With r2SCAN+rVV10, we obtain for a top Zn atom (originally bonded to 4 F and 1 O) carrying 1 OCH3 (the surface has 1 F fewer) on fluorinated (10-10)-oriented wurtzite ZnO, fluorine areal density 11.9×10¹⁴ cm⁻² (1.34 nm² cell) (remark: the surface is metastable, as it has a lower form) a Bader charge of the Zn atom of 1.42 e, a total net charge on the ligands (Bader) of -0.61 e, a displacement of the Zn atom toward the vacuum of 0.02 Å, a shortest Zn–surface bond length of 1.96 Å and a no. of Zn-surface bonds left of 4.